Compound & Symmetry & System & Theory & Remark & Result \\
\hline
indium gallium nitride InGa$_2$N$_3$ & No. 169 & - & G0W0@r2SCAN (with r2SCAN's spin-orbit coupling added) & - & computed direct bandgap E$_g$,dir (G0W0 with SOC) 2.18 eV; computed G0W0+SOC direct–fundamental gap difference 0.00 eV \\
intermetallic SrCu$_2$Ga(0001) surface & No. 166 & - & GGA-PBEsol & - & work function 2.36 eV \\
strontium gold oxide Sr$_2$AuO$_3$ & No. 63 & - & r2SCAN with independent particles and HSE06's gap, where absorption reaches 1 per μm & by direct transitions alone, 0.15 eV above the indirect gap & E(α = 1 μm⁻¹) 3.07 eV \\
Ge2 Sn1 Te4 & No. 166 & - & r2SCAN, from the Fermi surface & - & r2SCAN mean plasma frequency ω$_p$ 3.81 eV \\
Ba4SrCo2N4 & P21/c & temperature: 300 & Boltzmann equation in r2SCAN & without scattering by spins & lattice thermal conductivity (κ$_{xx}$ + κ$_{yy}$ + κ$_{zz}$)/3 at room temperature (r2SCAN, BTE) 0.82 W m-1 K-1; smallest principal value of the lattice thermal conductivity tensor at room temperature from the Boltzmann transport equation with r²SCAN 0.67 W m-1 K-1; lattice thermal conductivity anisotropy ratio κ$_{max}$/κ$_{min}$ at room temperature (BTE, r2SCAN) 1.43 \\
intermetallic Co$_2$Pt & No. 63 & - & r²SCAN & - & modulus of rigidity 87 GPa; elastic modulus 232 GPa \\
Ba2YCoO5 & P21/c & - & r2SCAN+U & - & ρ 5.59 g cm⁻³; decomposition energy (negative if stable) 2 meV atom⁻¹ \\
Ge2 In7 P7(10-11) surface & No. 160 & - & r2SCAN+rVV10 & - & E$_{surf}$ 1.00 J/m² \\
bismuth indium sulfide BiInS$_2$ & No. 193 & - & GGA-PBEsol & - & modulus of rigidity 13 GPa; elastic modulus 37 GPa \\
sodium lithium iron hydride Na$_3$LiFeH$_6$ & No. 167 & - & the Bethe-Salpeter equation (on r2SCAN's bands) & - & lowest singlet exciton binding energy from the Bethe–Salpeter equation 1.503 eV; energy offset ΔE of the lowest optically bright exciton from the lowest singlet state 1185 meV; energy of the first non-dark singlet exciton relative to the lowest singlet 1098 meV; first bright exciton's total oscillator strength 0.13 per nm³; lowest bright exciton oscillator strength for optimally polarised light 0.4 per nm³; energy of the lowest singlet exciton relative to the lowest triplet 481.2 meV \\
GdTiMoO6 & P21/c & - & r2SCAN+U & - & computed direct band gap 0.94 eV \\
As1 O8 Sb1 Y2(010) surface & No. 13 & - & r²SCAN & - & ionization potential (IP) 7.49 eV \\
CdMn7In16O32 & P-43m & temperature: 300, grain: 50, mass of: Cd, mass: 200.6 & Boltzmann equation in r2SCAN+U, with Cd's mass set to 200.6 & without scattering by spins & directionally averaged κ$_L$ at room temperature from the r2SCAN+U phonon BTE with one element's mass altered 12.77 W m-1 K-1; lattice thermal conductivity along the most conductive direction at room temperature from the Boltzmann transport equation (r2SCAN+U, atomic mass of one element changed) 12.77 W m-1 K-1; r2SCAN+U BTE phonon thermal conductivity κ$_{ph}$ in the direction of poorest heat conduction at room temperature, with one element's atomic mass changed 12.77 W m-1 K-1; ratio of κ$_{ph}$ in the most conductive direction to that in the least conductive at room temperature with one element assigned a different mass (BTE, r2SCAN with Hubbard U) 1.00; average κ$_L$ without isotope scattering at room temperature (r2SCAN+U BTE, one element's mass changed) 12.87 W m-1 K-1; κ$_{lat}$(300 K) along the a axis from the BTE with r2SCAN+U force constants and mass substitution on one element 12.77 W m-1 K-1 \\
lithium aluminum tin antimonide LiAl$_3$SnSb$_2$ & No. 44 & - & r²SCAN & - & ρ 4.06 g cm⁻³; decomposition energy (negative if stable) 46 meV atom⁻¹; energy of cohesion 3.18 eV atom⁻¹ \\
YTcRu & Imma & (011) surface & r²SCAN & - & E$_{surf}$ 1.92 J/m² \\
B2 N6 Zr7(10-13) surface & No. 164 & - & r²SCAN & - & work function 2.54 eV \\
intermetallic VZn$_2$Al & No. 123 & - & r²SCAN & - & maximum on-site magnetic moment 1.14 Bohr magnetons; magnetic polarization J 0.00 T; Fermi-level spin polarization magnitude 0.00 %; FM stabilisation energy against the most favourable competing order -11 meV per magnetic atom \\
cadmium zinc sulfide Cd$_3$ZnS$_4$ & No. 121 & - & r²SCAN & - & bulk modulus K 65 GPa \\
lithium gallium titanium oxide LiGaTi$_2$O$_6$ & No. 146 & - & r²SCAN & without LO-TO splitting & maximum zone-center phonon frequency (no LO-TO splitting) 799 cm-1 \\
Cs4Si4Te3Se7 & Cc & - & Boltzmann equation in r2SCAN+rVV10 & - & coherence fraction κ$_C$/(κ$_P$ + κ$_C$) at room temperature in vdW-corrected r2SCAN 50 %; lattice thermal conductivity anisotropy ratio κ$_{max}$/κ$_{min}$ at room temperature (BTE, r2SCAN) 1.51; smallest principal value of the lattice thermal conductivity tensor at room temperature from the Boltzmann transport equation with r²SCAN 0.20 W m-1 K-1; mean relative phonon linewidth at room temperature (dispersion-corrected r2SCAN) 3.8 %; lattice thermal conductivity (κ$_{xx}$ + κ$_{yy}$ + κ$_{zz}$)/3 at room temperature (r2SCAN, BTE) 0.24 W m-1 K-1 \\
magnesium cadmium antimonide MgCdSb$_4$ & No. 4 & - & r2SCAN+rVV10 & - & ρ 4.86 g cm⁻³; decomposition energy (negative if stable) 63 meV atom⁻¹; energy of cohesion 2.47 eV atom⁻¹ \\
Be3Sn2P4Se & F222 & - & r²SCAN & - & volume 19.4 Å3/atom \\
Na5C4S2 & Cmcm & no spin & r²SCAN & - & bulk modulus K 62 GPa \\
CaScAlSi2 & Pnma & - & r²SCAN & - & volume 19.2 Å3/atom \\
Ba1 Hf1 Sb1 Sc1 Se6 & No. 7 & - & HSEsol & - & ε$_s$ 23.0 \\
calcium nickel cobalt oxide CaNiCo$_2$O$_6$ & No. 12 & - & r²SCAN & - & computed band gap 0.93 eV \\
rhodonite (MnSiO$_3$) & No. 2 & - & r2SCAN+U & - & computed band gap 3.25 eV \\
B1 Nb1 O6 Te1 & No. 143 & - & r2SCAN+rVV10 & - & volume 12.4 Å3/atom \\
Si5C2N4 & Cmc21 & - & HSE & - & volume 10.5 Å3/atom \\
hafnium nickel palladium germanide Hf$_2$NiPdGe$_2$ & No. 115 & - & r²SCAN & - & E$_f$ -0.78 eV atom⁻¹ \\
palladium platinum phosphide PdPt$_2$P$_6$ & No. 61 & - & r2SCAN+rVV10 & - & net spin moment 0.00 μB/atom \\
As1 Hg1 Sb1 & No. 160 & - & r2SCAN+rVV10 & - & volume 28.7 Å3/atom \\